r2SCAN+rVV10 run on NbNa2FrSe4 (space group No. 121) finished: ⟨q_Bader⟩(Fr) = 0.79 e, ⟨q_Bader⟩(Na) = 0.86 e, ⟨q_Bader⟩(Nb) = 1.76 e, ⟨q_Bader⟩(Se) = -1.07 e
r²SCAN run on Rh3ZrMg2 (space group No. 123) finished: ⟨q_Bader⟩(Mg) = 1.58 e, ⟨q_Bader⟩(Zr) = 1.64 e, ⟨q_Bader⟩(Rh) = -1.60 e
r²SCAN run on Zn5Au2Co (space group No. 139) finished: ⟨q_Bader⟩(Co) = -0.03 e, ⟨q_Bader⟩(Au) = -0.63 e, ⟨q_Bader⟩(Zn) = 0.26 e
r²SCAN run on Sn4Pt3MnSr2 (space group No. 115) finished: ⟨q_Bader⟩(Sr) = 1.43 e, ⟨q_Bader⟩(Mn) = 0.48 e, ⟨q_Bader⟩(Pt) = -1.39 e, ⟨q_Bader⟩(Sn) = 0.21 e
r²SCAN run on BaAgSi (space group Immm) finished: ⟨q_Bader⟩(Ba) = 1.27 e, ⟨q_Bader⟩(Ag) = -0.62 e, ⟨q_Bader⟩(Si) = -0.65 e
r²SCAN run on Al2Y3Si4 (space group No. 12) finished: ⟨q_Bader⟩(Y) = 1.56 e, ⟨q_Bader⟩(Al) = 1.16 e, ⟨q_Bader⟩(Si) = -1.75 e
r²SCAN run on Pd2CaSr4 (space group No. 46) finished: ⟨q_Bader⟩(Sr) = 1.00 e, ⟨q_Bader⟩(Ca) = 0.43 e, ⟨q_Bader⟩(Pd) = -2.21 e
r²SCAN run on SnIn11 (space group No. 191) finished: ⟨q_Bader⟩(In) = 0.01 e, ⟨q_Bader⟩(Sn) = -0.10 e
r2SCAN+rVV10 run on K8As2Po (space group No. 71) finished: ⟨q_Bader⟩(K) = 0.71 e, ⟨q_Bader⟩(As) = -2.07 e, ⟨q_Bader⟩(Po) = -1.54 e
r²SCAN run on V5Ge3 (space group P63/mcm) finished: ⟨q_Bader⟩(V) = 0.82 e, ⟨q_Bader⟩(Ge) = -1.37 e
r2SCAN+U run on NiCoGeO4 (space group Imma) finished: ⟨q_Bader⟩(Ni) = 1.35 e, ⟨q_Bader⟩(Co) = 1.42 e, ⟨q_Bader⟩(Ge) = 2.43 e, ⟨q_Bader⟩(O) = -1.30 e
r²SCAN run on Ga3Pt2Y (space group No. 12) finished: ⟨q_Bader⟩(Y) = 1.83 e, ⟨q_Bader⟩(Pt) = -1.46 e, ⟨q_Bader⟩(Ga) = 0.37 e